Within r²SCAN, Ca2PdNiZn in Imm2, No. 44 (pressure: 5 GPa) is found to have a longest distance from Pd to its first shell of neighbours of 2.944 Å and a change in volume of -6.370 %. Within r²SCAN, Pd2B in Pnnm, No. 58 is found to have a longest distance from Pd to its first shell of neighbours of 2.135 Å.